[PBEsol on r²SCAN geometries] monolayer of MoS2, then modified (S replaced by 2 O: 8.6 per nm²), recoil ejection of MoO from the surface, kick along the outward normal to the group MoO as a whole with ligands that it shared with its neighbours, which has 3 Mo-S, 3 Mo-O and 1 O-Mo bonds to the surface and whose Mo lies 3.35 Å below the highest atom, 1.40 nm² cell at 0 K (remark: not checked against measurements): neutral MoO removal energy at frozen geometry = 14.05 eV
[r2SCAN] amorphous InZnO_x (In/Zn = 5/1), In atom (bonded to 6 O; 3.72 Å from the defect) at an O vacancy (charge 0; the missing O was bonded to 2 In and 1 Zn; nearest metals Zn at 1.7 Å, In at 2.1 Å, In at 2.5 Å, Zn at 2.7 Å and In at 3.0 Å) (remark: not checked against measurements; a learned potential made the glass; it may ionize in a larger cell; with the core hole its sign may differ): In 1s binding energy shift in the initial-state approximation, relative to the In mean in the pristine film = -0.07 eV, initial-state In 1s core-level shift (CLS) from the same atom's binding energy in the pristine structure = 0.03 eV
[PBEsol ΔSCF on r²SCAN+rVV10 geometries] clean GaN(10-10) surface, surface Ga atom (bonded to 3 N, and to F of the adsorbate; 0.1 Å below the adsorbate-free surface's top heavy atom; Ga-N 1.89 to 1.99 Å, Ga-adsorbate F 1.92 Å) beside intact adsorbed WF6, coverage 1.01 per nm² (remark: its lab check passed, but had no case like this; partly dissociated, with a bond stretched by over 18%): ΔBE(Ga 2p3/2) vs. the substrate peak = 1.09 eV
[ωB97X-D3(BJ)] transition state of the gas-phase reaction Ru(C2H5)Cp(CO)2 + SiH3OH → Ru(OSiH3)Cp(CO)2 + C2H6, singlet path, step 1 of 2; second reactant: a molecular model of a lone silanol, in its smallest model; surface modeled: silica: d(H–C) for the bond formed by the reaction = 1.24 angstrom, Mayer bond order for the hydrogen–carbon bond established in the course of the reaction = 0.55
[r²SCAN on r²SCAN+rVV10 geometries] silicon-rich hydrogenated amorphous silicon nitride (SiN:H) with 13% H (modelled as Si52N56H16), reaction Si-H + HBr → Si-Br + H2 of one molecule with one Si-H bond, lowest found in a search over such bonds (remark: barely checked against measurements; the glass is a bond-switching model; probably about 0.2 eV too low, to judge by coupled cluster on molecules; the molecule may have easier ways to react): TS energy (relative to the isolated molecule and bare glass) = 0.35 eV
[r2SCAN] β-Si3N4 in P63/m, C on Si's site next to C on Si's site, charge -2, Cs symmetry, further mode above the host's phonon bands: the only one calculated, largest on an N with 2 Si as neighbours (remark: the defect has a further local mode, which wasn't calculated): harmonic wavenumber ν̃ = 1278 cm⁻¹
[harmonic transition-state theory on RPBE//rev-vdW-DF2] the reaction Ni(tmeda)Cl* + Al(C2H5)3Cl* → Ni(tmeda)(C2H5)Cl* + Al(C2H5)2Cl* on Al-terminated Ni2Al3(10-11), tmeda: tetramethylethylenediamine (remark: the path may rise further; only an estimate, as no saddle converged): common logarithm of the rate constant of the forward reaction in s⁻¹ per site, at 200 °C and unit coverages = -5.7, common logarithm of the rate constant of the forward reaction in s⁻¹ per site, at 300 °C and unit coverages = -2.7, common logarithm of the rate constant of the forward reaction in s⁻¹ per site, at 400 °C and unit coverages = -0.6
[r2SCAN] CoSi2 in #225, P in an interstitial position, most stable site, P takes a site of Co and pushes that atom out, P next to 1 Co and 8 Si, host Co displaced off the lattice sites: P LVM energy (lowest of 3 modes, fixed host) = 34 meV, ħω_2 of P in the frozen host (ω_1 ≤ ω_2 ≤ ω_3) = 34 meV, ħω_max of the three P modes (fixed host) = 52 meV
[ωB97X-D3(BJ)] intermediate of the gas-phase ligand exchange Ni(CH2CHCH2)Cp + SiF4 → NiCpF + SiF3CH2CHCH2, singlet, with both the old and the new bonds: entropy minus the summed entropies of the isolated reactants, all at 1 bar and 298 K = -168.8 J/(mol K), sum of Hirshfeld charges on the atoms of the first reactant = 0.39 e
[harmonic transition-state theory on optB88-vdW//rev-vdW-DF2] the reaction cyclo[CCCH2CHCHCHCHCH]* + O* → cyclo[CCCH2CHCCHCHCH]* + OH* on Rh(100) (remark: the same calculation in rev-vdW-DF2 missed its lab check on barriers): common logarithm of the rate constant of the forward reaction in s⁻¹ per site, at 200 °C and unit coverages = -1.0, common logarithm of the rate constant of the forward reaction in s⁻¹ per site, at 300 °C and unit coverages = 1.4, common logarithm of the rate constant of the forward reaction in s⁻¹ per site, at 400 °C and unit coverages = 3.1, log10 of the reverse rate coefficient in s⁻¹ per surface site at 300 °C, for unit coverages of the reacting species = 1.9
[LAK on r²SCAN geometries] amorphous GaZnO_x (Ga/Zn = 5/1), Ga atom (bonded to 4 O; 3.96 Å from the defect) at interstitial H (charge -1; as H on metal; nearest metals Ga at 1.7 Å, Zn at 1.7 Å, Ga at 3.0 Å, Ga at 3.1 Å and Ga at 3.2 Å) (remark: such values missed their lab check; a learned potential made the glass; usually not the lowest form at this charge; includes a lasting rearrangement of the glass): gallium-71 quadrupolar coupling C_Q = 15.5 MHz
[HSE06] β-Ga2O3 in C2/m, S on O's site next to S on O's site, charge +1, spin 1/2, on the O site with 3 Ga at a mean 1.91 Å and the O site with 3 Ga at a mean 1.91 Å, about Ci symmetry, nucleus: O with 4 Ga at 1.87 to 2.12 Å, 2.88 Å from the atom with the most spin, mean of 2 alike (remark: this charge is never the stable one): ¹⁷O Fermi contact term = -10.2 MHz, axial component of the ¹⁷O hyperfine tensor, (A∥ − A_iso)/2 = -2.60 MHz, ¹⁷O quadrupolar coupling constant C_Q = -1.90 MHz, η_EFG = 0.35, Voronoi spin population of the atom = 0.015 electrons, site-projected net spin of s character (PAW sphere) = 0.001 electrons
[r²SCAN+rVV10] lone Ti adatom at a step of Ag(100) whose edge runs along a close-packed row (remark: the adatom is metastable, as it's lower once it enters or rearranges the surface): energy at the lower step edge relative to the terrace = -0.477 eV
[rev-vdW-DF2] CH2OH adsorbed on the Mo(321) surface precovered with 3.0 × 10^14 (CH3)3CN/cm², 1.67 nm² cell (remark: the layer has a lower arrangement that the search missed; the search may have missed a lower arrangement of the layer): net Bader charge of the adsorbate = -0.49 e, change in surface work function after adsorption = -0.07 eV, highest harmonic vibrational frequency of the adsorbate = 3050 cm⁻¹
[HSE06 on r²SCAN+rVV10 geometries] wurtzite GaN with Li on 4.17% of the cation sites and Nb on 4.17% of the cation sites, stress-free, one quasi-random Ga44Li2Nb2N48 cell, lowest unconstrained path found for polarization reversal in 48 formula units (remark: not checked against measurements): polarization reversal barrier = 102.5 meV per formula unit
[B3LYP-D4/C-PCM with 12 explicit outer waters] [Ir(C2H3N3)(OH)(H2O)4]²⁺(aq), octahedral, singlet, ligand bound by 1 ring N, protonated at ring N; ligand, in any protonation state: 1,2,4-triazole: d_av(Ir–N_ring) = 1.998 angstrom, mean iridium–oxygen distance for coordinated OH⁻ = 2.042 angstrom, average iridium–water bond length = 2.088 angstrom, number of H-bonds donated by the solute to the outer waters = 8, total number of HBs accepted from the outer solvating waters = 4
[HSE06-D3(BJ)] α-cristobalite SiO2(101) with a single-silanol density of 4.9 nm⁻², band of the Si-O stretch of OH bonded to Hf and Si (one mode per cell) at the reacting site after the step O-HfCl3* + H2O2 → O-HfCl2(OOH)* + HCl (earlier: HfCl4 binds at O-H and loses Cl as HCl), 1.6 nm² cell (remark: such values missed their lab check in r2SCAN+rVV10; the product may have lower forms; less sure, as it couples to atoms that were held): band position (harmonic approximation) = 835 cm⁻¹
[PBE0-D3(BJ)/SMD//B3LYP-D4] aqueous cleavage of the Si-C bond of Si(OH)2-CH2 in the ring Si(OH)2CH2(SiH2CH2) (a cluster model of SiC or SiCO) by F⁻, 3 further explicit waters, etchant at 1 mol/L, associative path (remark: this method missed its lab check): ΔG_RC relative to isolated reactants (T = 25 °C) = 14.2 kJ/mol, G(TS1) − G(separated reactants) for Si–F formation at 25 °C = 54.8 kJ/mol, Gibbs free energy of the intermediate (adduct) relative to the separated reactants at 25 °C = 47.7 kJ/mol, ΔG‡(TS2) with respect to the separated reactants for Si–C scission with H transfer at 25 °C = 73.6 kJ/mol, Gibbs free energy change from the separated reactants to the product complex at 25 °C = -125.9 kJ/mol
[HSE06+D3(BJ)//r²SCAN+rVV10] 4-atom Pd cluster on clean Si(100), p(2×2) asymmetric-dimer reconstruction, unreacted with the surface (remark: the same calculation in r2SCAN+rVV10 missed its lab check; an atom lies within the surface; rests on an intact structure that is metastable against reacting with the surface; the flat form isn't level): E(heaped or upright) − E(flat-lying) = 0.86 eV
[rev-vdW-DF2] Ti(CH3)Cl3* + H* → Ti(CH3)Cl2* + HCl* at the Al-terminated (110) facet of Al3Ti with 17.1 H per nm² already preadsorbed, 1.4 nm² cell (remark: the barrier may be too high, as the path starts above the reactants' lowest state; the surface itself rearranges; the layer rearranges into a higher form than its reference, and a lower one may exist; the search may have missed a lower arrangement of the layer; a lower path, on which other bonds change too, may exist): r(Ti···Cl) of the scissile bond in the transition structure = 3.83 angstrom, Cl-H bond length in the transition state (forming bond) = 1.35 angstrom, absolute value of the transition-state imaginary frequency, frozen slab = 21 cm⁻¹, net Bader charge of the adsorbate at the transition state = -1.23 e, ZPE difference between transition state and initial state = 0.01 eV
[rev-vdW-DF2] reaction Ru(hfac)2(CO)2* → Ru(CF3C(O)CC(CF3)O)(hfac)(CO)2* + H* on Ru(0001) precovered with 13.2 Al per nm², 1.59 nm² cell, hfac: hexafluoroacetylacetonate (remark: this method missed its lab check on clean surfaces' barriers; the barrier may be too high, as the path starts above the reactants' lowest state; the surface itself rearranges; the layer rearranges into a higher form than its reference, and a lower one may exist; the search may have missed a lower arrangement of the layer; the clean surface was searched harder than the layer): transition-state energy relative to that on the clean surface, both referenced to the gas phase = 1.13 eV
[HSE06] HfZrO4 in Pc, La on Hf's site next to W on Hf's site, polar orthorhombic phase, Hf and Zr in alternate (001) planes, charge -1, spin 1, about C1 symmetry, nucleus: Zr with 7 O at 2.01 to 2.34 Å, 3.44 Å from the atom with the most spin (remark: not checked against measurements): quadrupole interaction constant eQV_zz/h for zirconium-91 = 19.7 MHz, η_EFG = 0.31
[r²SCAN-D4//ωB97X-D3(BJ)] gas-phase dissociative electron attachment e⁻ + CoCp(NMe3) → Co(NMe3) + Cp⁻ (remark: not checked against measurements): thermodynamic energy threshold E_thr at 0 K = 1.85 eV
[HSE06 ΔSCF on r²SCAN+rVV10 geometries] bare GaAs(110), F atom (bonded to Ga of the surface) of the adsorbed product of the step WF6 → WF5* + F*, coverage 0.74 per nm² (remark: its lab check passed, but had no case like this; the product may have lower forms; less sure, as electrons probably drifted into a level that the hole pulls down): F 1s binding energy (referenced to the vacuum level of the adsorbate-free surface, calibrated to one measured line) = 688.03 eV